{"formula": "Zr4Zn2O", "sg": "C2/m", "xc": "r²SCAN", "B0 [GPa]": 131}